Q: What does RPBE//r2SCAN+rVV10 give for a neutral B atom on Ge's site in Cl-covered Ge(001)-2×1 (1.28 nm² cell) (remark: r2SCAN+rVV10 missed its lab check)?
A: The segregation energy from the ninth atomic layer to the sixth atomic layer (negative if favourable) is -0.01 eV and the segregation energy from the ninth atomic layer to the top atomic layer, with that site's Cl gone to the gas as ½ Cl2 (negative if favourable) is 2.00 eV.

Q: What does HSE06-D3(BJ)//r2SCAN+rVV10 give for the reaction Hf(PMe3)* + 4 F* → Hf vacancy + HfF4(PMe3)(g) at a top Hf atom (originally bonded to already come out onto the surface, 6.3 Å from its site, and has 6 F) on surface-fluorinated monoclinic HfO2(-111) (F coverage: 18.3 atoms/nm²) (in a rebuilt form of the surface, 1.31 nm² cell) (remark: not checked against measurements; a state may be metastable; the surface has many rebuilt forms, and lower ones may exist; the surface is metastable, as it has a lower form)?
A: The desorption energy of the etch product is 3.44 eV.

Q: What does rev-vdW-DF2 give for the reaction Ti(CH3CH(CH3)O)4(NH3)* → Ti(CH3CH(CH3)O)4(NH2)* + H* on N/Ti-terminated TiN(100) (remark: this method puts whole depositions too far uphill)?
A: The reaction energy (each species adsorbed separately) is 0.01 eV.

Q: What does r2SCAN+rVV10 give for ZnMe2 adsorbed on hydroxylated anatase TiO2(001), with 4.7 terminal OH per nm² (coverage 0.78 per nm², intact) (remark: the real surface's reconstruction is left out)?
A: The deformation energy of the surface is 0.06 eV, the deformation energy of the adsorbate is 0.08 eV, the interaction energy of the deformed adsorbate and surface is -0.75 eV and the nonlocal dispersion term of the adsorption energy is -0.26 eV.

Task: estimate the PBEsol ΔSCF on r2SCAN+rVV10 geometries result for a surface Al atom (bonded to 5 O, and to F of the adsorbate; 1.9 Å below the adsorbate-free surface's top heavy atom) beside intact adsorbed XeF2 on amorphous Al2O3 with 7.2 OH per nm² (coverage 0.90 per nm²) (remark: its lab check passed, but had no case like this; one small patch, and a learned potential made the glass; the surface is metastable, as it has a lower form; at best metastable, as a reacted form is lower).
Answer: core-level Al 2p3/2 binding-energy shift (relative to the substrate's own line) 0.84 eV

Q: What does r²SCAN give for AlN, layered hexagonal, buckling suppressed by constraint, Lu dopant on 16.7% of cation sites (clamped to the wurtzite phase's (0001) plane at +2% biaxial strain, one quasi-random Al40Lu8N48 cell) (remark: the same calculation in HSE06 missed its lab check)?
A: The calculated band gap (counting any defect levels) is 2.64 eV.

Q: What does GGA-PBEsol give for the band of the Si-H stretch of SiH bonded to three Si (3 modes per cell) at the reacting site after the step PH3(g) → PH2* + H* (at two bonded surface atoms (bare Si and bare Si)) on Si(110) slab with H atoms on the remaining surface sites (1.3 nm² cell) (remark: not checked against measurements; the product may have lower forms; rough, from few k-points)?
A: The infrared intensity (per cell, summed over both in-plane directions) is 250 km/mol.

Task: estimate the r2SCAN+rVV10 result for Gd/Ta co-substituted Pca2₁ ZrO2 (Gd on 12.5% of cation sites, Ta on 12.5% of cation sites) (stress-free, one quasi-random Zr24Gd4Ta4O64 cell, single domain, axis 1 the long one and 3 along the polarization as counted from fluorite).
Answer: clamped-ion piezoelectric constant e33 0.65 C/m², internal-strain part of the piezoelectric constant e33 -2.79 C/m² and clamped-ion elastic constant C33 419 GPa

Task: estimate the transition-state theory on r2SCAN+rVV10 result for the reaction MoOCl4 → MoOCl3* + Cl* at a full inhibitor layer of butanal (bound by butanal → C4H7O* + ½ H2; 5.9 per nm²), less one molecule per cell, on bare Mo(110) (1.54 nm² cell, gas at 10 Pa) (remark: not checked against measurements; a product has no bond to the surface, and might desorb; from a constrained structure, not a true saddle; the adsorbed precursor is ionized, so this holds only at about one per cell; the product can fall back, so it assumes a further step that takes 1 s; the rate leaves out the wait in a deeper state, so may be far too fast; the top may be a constrained point on the way into the layer; with estimated vibrations).
Answer: log10 of the net rate per site in s⁻¹, ignoring competing reactions (250 °C) 0.3, log10 of the net rate per site in s⁻¹, ignoring competing reactions (400 °C) -0.1 and log10 of the net rate per site in s⁻¹, ignoring competing reactions (550 °C) -1.7

Q: What does RPBE//r2SCAN+rVV10 give for the etch step (*N)SiF3 + HCOOH(g) → *NH + SiF3(OCHO)(g) (HCOOH breaking the last Si-N back bond; once the site has reacted with 2 HF) on β-Si3N4(0001) with 6.0 NH2 and 6.0 NH per nm² (1.50 nm² cell) (remark: r2SCAN+rVV10 missed its lab check on barriers)?
A: The activation barrier (from the adsorbed state) is 1.04 eV, the transition-state energy (relative to the separated reactants) is 0.87 eV, the reverse barrier (from an intermediate) is 1.16 eV and the overall barrier (largest rise from any state to a later one, desorption included) is 1.04 eV.

Q: What does r²SCAN give for an O atom (bonded to 4 In; 2.84 Å from the defect) at an O vacancy holding two H (charge 0; as two H on metals; the missing O was bonded to 1 In and 2 Ga; nearest metals Ga at 1.8 Å, In at 2.1 Å, Ga at 2.9 Å, Ga at 3.0 Å and Ga at 3.3 Å) in indium gallium oxide (amorphous, 1 In per 1 Ga) (remark: not checked against measurements; a learned potential made the glass; includes a lasting rearrangement of the glass; with the core hole its sign may differ)?
A: The initial-state O 1s binding-energy shift (relative to its element's mean in the defect-free film) is 0.33 eV and the initial-state O 1s binding-energy shift (relative to the same atom without the defect) is -0.03 eV.

Task: estimate the PBEsol ΔSCF on r2SCAN+rVV10 geometries result for a surface Cu atom (bonded to 9 Cu, and to C and Al of the adsorbate; 0.2 Å above the adsorbate-free surface's top heavy atom) beside intact adsorbed AlMe3 on pristine Cu(111) (coverage 1.14 per nm²) (remark: its lab check passed, but had no case like this).
Answer: core-level Cu 2p3/2 binding energy (from the Fermi level, calibrated to one measured line) 932.80 eV and core-level Cu 2p3/2 binding-energy shift (relative to the substrate's own line) -0.01 eV

Task: estimate the HSE06 on r2SCAN geometries result for an In atom (bonded to 6 O; 2.72 Å from the defect) at interstitial H (charge -1; as a hydroxyl; nearest metals Ga at 2.5 Å, In at 2.5 Å, In at 2.6 Å, In at 2.7 Å and Zn at 2.8 Å) in In-Ga-Zn oxide (amorphous, 1:1:4 metal atomic ratio) (remark: such values missed their lab check, which had only other elements; a learned potential made the glass; it may ionize in a larger cell; metals trap two of the electrons, and in HSE06 such forms are almost never as stable as charge +1; includes a lasting rearrangement of the glass).
Answer: quadrupole coupling C_Q of ¹¹⁵In 173 MHz

Q: What does LAK give for N on O's site in a stack of monoclinic HfO2(010) between Mo(110) electrodes with 5.6 more O per nm² (4.5 Å from the electrode's outer plane at interface 1, in the monoclinic HfO2, at a site bonded to 3 Hf, 9.4×10¹³ per cm²) (remark: one site in one model; only its sign was checked against measurements)?
A: The shift of the electron barrier (positive if the effective work function rises) is 0.36 eV.

Q: What does r2SCAN+rVV10 give for the etch step HF(g) → F (on 1 Zn) + H (on 1 O) (HF splitting its H-F bond, starting over Zn and O) on bare wurtzite ZnO(10-10) (1.34 nm² cell)?
A: The zero-point correction to the reaction energy (from the separated reactants to the product) is 0.08 eV.

Q: What does HSE give for the Zn-H pair (Zn_Ga–H_i) in IGZO in P2/m (Ga and Zn ordered in rows, charge +1, spin 1/2, about C1 symmetry, nucleus: In with 6 O at 2.15 to 2.24 Å, 4.66 Å from the atom with the most spin) (remark: the isotropic part lacks core polarization)?
A: The isotropic ¹¹⁵In hyperfine coupling a is -23.8 MHz and the axial ¹¹⁵In hyperfine coupling b (A∥ = a + 2b) is 0.48 MHz.